First-principles data

## TiO2 in the rutile structure with Ti partially replaced by Zn and W (1 and 1, respectively, in 16 formula units), lowest-energy arrangement found, fully relaxed cell, space group Fmm2, ideal rutile cell axes a ≤ b, monodomain at 0 K, strain held fixed
DFT-PBEsol results
remark: the same calculation in r2SCAN+rVV10 missed its lab check; a very soft mode makes the permittivity uncertain along one axis; functionals disagree over twofold along one direction; the cell is polar, so this may be a frozen ferroelectric's response; its symmetry isn't settled; undoped rutile TiO2 comes out much too soft
lower bound on the mean static permittivity: 800
lower bound on the static permittivity along a: 940
lower bound on the static permittivity along b: 940
static permittivity εc: 630